DFT results

| Crystal | Space group | System | Method | Remark | a_iso(¹¹⁹Sn) [MHz] | Axial component b of the tin-119 hyperfine tensor (A∥ = A_iso + 2b) [MHz] |
|---|---|---|---|---|---|---|
| rutile SnO2 | P4_2/mnm | Al_Sn-In_Sn, charge -1, spin 1/2, about Cs symmetry, nucleus: Sn with 6 O at 2.06 to 2.10 Å, 3.56 Å from the atom with the most spin | DD-PBE0 on HSE06 geometries | the isotropic part lacks core polarization | 22.4 | -0.45 |
| HfSiO4 | I41/amd | Sn on Hf's site, charge -1, spin 1/2, about D2d symmetry, nucleus: Sn with 8 O at 2.20 to 2.40 Å, part of the defect and with the most spin | r2SCAN on HSE06 geometries | this charge is never the stable one; the isotropic part lacks core polarization | -34763 | -7.36 |